Simulation summary

amorphous 1:1:2 indium-gallium-zinc oxide, O atom (bonded to 1 In, 1 Ga and 1 Zn; 3.48 Å from the defect) at interstitial H (charge +1; as a hydroxyl; nearest metals In at 2.7 Å, In at 2.8 Å, Zn at 2.9 Å, Zn at 2.9 Å and Ga at 3.1 Å) by LAK on r2SCAN geometries (remark: such values missed their lab check; a learned potential made the glass) -> quadrupole coupling C_Q of ¹⁷O 5.02 MHz
the reactant complex of the gas-phase ligand exchange TaH2(CH3O)3 + BH3 → TaH3(CH3O)2 + BH2OCH3, singlet by ωB97X-D3(BJ) -> entropy at 298 K and 1 bar relative to the separated reactants -160.6 J/(mol K), Ta-B distance (additional bond between the two reactants) 2.50 Å, Ta-B Mayer bond order (additional bond between the two reactants) 0.38, H-B distance (additional bond between the two reactants) 1.26 Å, H-B Mayer bond order (additional bond between the two reactants) 0.62, total Hirshfeld charge on the first reactant's atoms 0.28 e